Calculated properties

Formula; Symmetry; Case; experiment; Theory; Result
GaAlN2; P3m1; P3m1 order with 38% unlike pairs; -; r2SCAN; "density 4.744 g/cm³; mean distance to the nearest neighbour 1.907 Å; lattice constant a 3.146 Å; lattice constant c 20.38 Å"
Cu2ZnPbTe4; Aem2; -; -; r2SCAN; "density 6.377 g/cm³; mean distance to the nearest neighbour 2.625 Å; lattice constant a 8.870 Å; lattice constant b 8.639 Å; lattice constant c 12.37 Å; mean distance from the Pb site to its 4 nearest neighbours 2.988 Å"
monoclinic LaSrF5; C2/c; -; -; r2SCAN; "density 5.072 g/cm³; mean distance to the nearest neighbour 2.422 Å; lattice constant a 4.394 Å; lattice constant b 16.29 Å; lattice constant c 5.887 Å; β of the conventional cell 92.66 °"
monoclinic PtWS4; P2/m; -; -; r²SCAN+rVV10; "density 7.329 g/cm³; mean distance to the nearest neighbour 2.401 Å; lattice constant a 5.437 Å; lattice constant b 3.413 Å; lattice constant c 6.195 Å; β of the conventional cell 91.61 °"
rhombohedral GaAu3; R3; -; -; PBEsol; "density 16.15 g/cm³; mean distance to the nearest neighbour 2.672 Å; lattice constant a 9.811 Å; lattice constant c 12.22 Å; shortest distance from Au to another atom 2.569 Å"
monoclinic BiAs5S2Te7; Cm; -; -; rVV10; "density 5.871 g/cm³; mean distance to the nearest neighbour 2.769 Å; lattice constant a 21.52 Å; lattice constant b 4.126 Å; lattice constant c 10.07 Å; β of the conventional cell 102.7 °"
tetragonal ScAgSiSe4; I-4; -; -; r2SCAN; "density 4.510 g/cm³; mean distance to the nearest neighbour 2.385 Å; lattice constant a 5.779 Å; lattice constant c 10.95 Å; mean distance from the Sc site to its 4 nearest neighbours 2.594 Å"
cubic Ga3Pu; Pm-3m; -; Ga3Pu (Ni3Sn type, P63/mmc): density 9.48 g/cm³ (X-ray); PBEsol; "density 10.21 g/cm³; mean distance to the nearest neighbour 2.965 Å; lattice constant a 4.193 Å; mean distance from the Ga site to its 12 nearest neighbours 2.965 Å"
Be3Hg2S3Te2; I-4m2; -; -; HSE06; "density 5.974 g/cm³; mean distance to the nearest neighbour 2.353 Å; lattice constant a 3.880 Å; lattice constant c 28.79 Å; mean distance from the Be site to its 4 nearest neighbours 2.281 Å"
Sr2NiO4; I4/mmm; spins alternating (110) planes; -; PBEsol; "density 5.634 g/cm³; mean distance to the nearest neighbour 2.066 Å"
Y2CoIr2Au; C2/m; -; -; r2SCAN; "density 12.60 g/cm³; mean distance to the nearest neighbour 2.737 Å; lattice constant a 8.769 Å; lattice constant b 5.513 Å; lattice constant c 5.264 Å; β of the conventional cell 122.0 °"
Be5Fe; F-43m; -1.5% uniaxial strain along [001]; unstrained Be5Fe (phase not stated): density 3.289 g/cm³ (X-ray density); PBEsol; "density 3.481 g/cm³; mean distance to the nearest neighbour 2.140 Å; shortest distance from Be to its first shell of neighbours 2.023 Å; longest distance from Be to its first shell of neighbours 2.501 Å; mean transverse strain 0.344 %"
Sr2Se3; P-1; -; -; PBEsol; "density 4.699 g/cm³; mean distance to the nearest neighbour 2.842 Å; lattice constant a 4.630 Å; lattice constant b 5.267 Å; lattice constant c 6.322 Å; mean distance from the Sr site to its 9 nearest neighbours 3.321 Å"
rhombohedral MnLa2CdO6; R3; R3 site ordering, fraction of unlike pairs = 43%; -; HSE06; "density 6.815 g/cm³; mean distance to the nearest neighbour 2.034 Å; lattice constant a 5.809 Å; lattice constant c 27.08 Å"
trigonal InGaN2; P-3m1; -; -; HSE06+D3; "density 6.846 g/cm³; mean distance to the nearest neighbour 2.058 Å; lattice constant a 3.564 Å; lattice constant c 9.373 Å; mean distance from the In site to its 5 nearest neighbours 2.230 Å"
orthorhombic scandium oxide (Sc2O3); Pbcn; -; Sc2O3 (body-centred cubic, Ia-3): density 3.864 g/cm³; HSE06; "density 4.071 g/cm³; mean distance to the nearest neighbour 2.064 Å; lattice constant a 7.727 Å; lattice constant b 5.324 Å; lattice constant c 5.469 Å; shortest distance from Sc to another atom 2.060 Å"
Ca2LaInS4; Imma; Imma order with 62% unlike pairs; -; r2SCAN; "density 3.756 g/cm³; mean distance to the nearest neighbour 2.873 Å; lattice constant a 8.274 Å; lattice constant b 11.70 Å; lattice constant c 8.445 Å"
Au12Zn3Sn; P4/mmm; -; -; PBEsol; "density 16.56 g/cm³; mean distance to the nearest neighbour 2.828 Å; lattice constant a 4.053 Å; lattice constant c 16.35 Å; mean distance from the Au site to its 12 nearest neighbours 2.875 Å"
orthorhombic Sn4S3Te; Cmmm; -; -; r2SCAN; "density 5.482 g/cm³; mean distance to the nearest neighbour 2.930 Å; lattice constant a 8.408 Å; lattice constant b 11.92 Å; lattice constant c 4.222 Å; mean distance from the Sn site to its 6 nearest neighbours 2.981 Å"
ScInGaAlSe6; R3; -; -; PBEsol; "density 5.125 g/cm³; mean distance to the nearest neighbour 2.478 Å; lattice constant a 6.622 Å; lattice constant c 18.69 Å; mean distance from the Se site to its first shell of neighbours 2.730 Å"
B2 LaIn; -; -; a = 3.985 Å (CsCl type, 298 K); r2SCAN; "density 6.804 g/cm³; mean distance to the nearest neighbour 3.426 Å; lattice constant a 3.956 Å; mean distance from the In site to its 8 nearest neighbours 3.426 Å"
monoclinic zinc pyrophosphate (Zn2P2O7); P21/c; -; Zn2P2O7 (α, C2/c): density 4.13 g/cm³ (single crystal, X-ray density, X-ray diffraction); r2SCAN; "density 4.258 g/cm³; mean distance to the nearest neighbour 1.604 Å; lattice constant a 4.531 Å; lattice constant b 9.753 Å; lattice constant c 5.441 Å; β of the conventional cell 98.77 °"
tetragonal distrontium iridium tetroxide (Sr2IrO4); P4/mmm; -; -; r2SCAN; "density 6.213 g/cm³; mean distance to the nearest neighbour 2.130 Å; lattice constant a 5.831 Å; lattice constant c 3.391 Å; mean distance from the Sr site to its 8 nearest neighbours 2.673 Å"
tetragonal Ta4O5; I4/m; -; -; r2SCAN; "density 13.48 g/cm³; mean distance to the nearest neighbour 2.141 Å; lattice constant a 6.826 Å; lattice constant c 4.248 Å; mean distance from the O site to its first shell of neighbours 2.199 Å"